DFT results

Within PBEsol, the solute W on the (111) surface of Cu (space group Fm-3m) (unreconstructed, with the A step (close-packed, with a square microfacet), on the vicinal (557) surface with terraces 12.4 Å wide, one W per 7.6 Å of step, with W as an adatom on the terrace, in an hcp hollow) (remark: not checked against measurements; on a coarse k-mesh) is found to have an energy relative to the most stable adatom site on the terrace of 0.04 eV.
Gold as a solute on the (111) face of Ni (space group Fm-3m, No. 225) (Au adsorbed at a threefold hcp site on the terrace, one every 7.3 Å along the step direction, unreconstructed (332) vicinal with 11.3 Å wide terraces and close-packed type-B steps (triangular microfacets)) was studied in PBEsol (remark: not checked against measurements; on a coarse k-mesh), where its energy relative to the most stable adatom site on the terrace equals 0.03 eV.